Calculated properties

Formula & Symmetry & System & Method & Remark & Result \\
\hline
PbH3Br & Cmc21 & at 7.5 GPa & rVV10 & doubtful & hole mass (harmonic mean over directions) 0.635 m_e \\
tetragonal Ag2Bi2ZrO4Se2 & I4/mmm & ε_biax = +1.5% in the (001) plane & PBEsol & - & hole mass (harmonic mean over directions) 0.584 m_e; median energy of the optical transitions 3.879 eV; energy relative to the unstrained cell 5.493 meV/atom; mean in-plane stress, positive in tension 3.718 GPa \\
cubic Rb2SiH6 & Fm-3m & ε_biax = -1% in the (111) plane & mTASK & - & hole mass (harmonic mean over directions) 2.705 m_e \\
tetragonal K2CuAuI6 & I4/mmm & - & AM05 & - & hole mass (harmonic mean over directions) 0.324 m_e; median energy of the optical transitions 1.290 eV \\
C2H6Cd & P21/c & - & r2SCAN+D3(BJ) & doubtful & hole mass (harmonic mean over directions) 1.690 m_e \\
rhombohedral KClF6 & R-3m & (11-20)-plane biaxial strain: +1.6%, cell clamped out of plane & BLYP+D3 & doubtful & hole mass (harmonic mean over directions) 4.133 m_e \\
rhombohedral AsAt3 & R-3 & - & LDA & - & hole mass (harmonic mean over directions) 0.788 m_e \\
tetragonal Rb2PbBr2I2 & I4/mmm & - & r2SCAN & - & hole mass (harmonic mean over directions) 0.361 m_e; shear modulus (Hill average) 5.73 GPa; Young's modulus (Hill average) 15.17 GPa; elastic constant C11 37.06 GPa; elastic constant C12 4.48 GPa \\
monoclinic Ga4AlSb5 & Cm & - & LDA & doubtful: the gap is so narrow that the bands may be inverted & hole mass (harmonic mean over directions) 0.048 m_e \\
Cs2GeCl5Br & I4mm & +3% uniaxial strain along [001], other dimensions held & HSE06 & doubtful & hole mass (harmonic mean over directions) 1.904 m_e \\
tetragonal KGaGeO4 & I-4 & - & HSE06 & doubtful & hole mass (harmonic mean over directions) 2.924 m_e \\
monoclinic Ca4SbBr5 & C2/m & uniaxial strain ε = -1.5% along [010] & r2SCAN & - & hole mass (harmonic mean over directions) 0.543 m_e; energy relative to the unstrained cell 1.011 meV/atom; uniaxial stress, positive in tension -0.645 GPa \\